DFT results

rhombohedral InTe (R-3m, rhombohedral) | r2SCAN+rVV10 | density: 5.60 g/cm3 | decomposition energy (negative if stable): -37 meV per atom | cohesive energy: 3.01 eV atom⁻¹ [observed: InTe (tetragonal, I4/mcm): density 6.29 g/cm³]
monoclinic Tm2Rh3Ge5(021) surface (C2/c, monoclinic) | DFT-r2SCAN | work function: 3.6 eV
cubic Sc3InN4 (Pm-3m, cubic), hydrogen at an interstitial site | DFT-r2SCAN (remark: may include the filling of a band) | binding energy E_b of one inserted H atom: -1.36 eV
orthorhombic CsGdIn7Ga3Te12 (I222, orthorhombic) | r2SCAN+rVV10 (remark: the magnetic order is undecided) | total magnetic moment per atom: 0.3 Bohr magnetons per atom